Calculated properties

ωB97M-V/SMD//B3LYP-D4 run on the aqueous cleavage of the Ga-Sb bond of GaCl2(H2O)-SbH2 (a cluster model of GaSb) by water, 3 further explicit waters, in pure water, hydrolysis (remark: this method missed its lab check; no saddle was found, so a constrained structure stands in for it; includes the metal's uptake of water; the metal may hold too few waters) finished: electronic energy of the second transition state relative to the separated reactants (Ga-Sb breaks) = 27.0 kJ/mol
ωB97M-V/SMD//B3LYP-D4 run on GeH(OH)2–SiH3 + H3O⁺(aq) (Ge–Si acid hydrolysis, SiGe cluster model), 3 further explicit waters, etchant at 1 mol/L, dissociative path (remark: this method missed its lab check; no saddle was found, so a constrained structure stands in for it; probably too high, as the hydronium must stay beside the bond) finished: electronic energy of the second transition state relative to the separated reactants (Ge-O forms) = 90.8 kJ/mol
ωB97M-V/SMD//B3LYP-D4 run on aqueous peracetic acid with HF oxidizing the Ge-Ge bond of the germanium model cluster GeH(GeH3)(OH)-GeH3, 3 further explicit waters, etchant at 1 mol/L, its parts already together, multistep oxidation (remark: this method missed its lab check; probably too high, as this functional overestimates saddles with a long O-O bond) finished: electronic energy of the second transition state relative to the separated reactants (2 Ge-O bonds form, Ge-Ge breaks and O-O breaks) = 59.1 kJ/mol